DFT results

## beta-trisilicon tetranitride, neutral hydrogen in an interstitial position, 28-atom cell, N-rich
PBE+D3(BJ) results
remark: doubtful: it includes the strain energy of another functional's geometry
ΔE<sub>f</sub>: 3.70 eV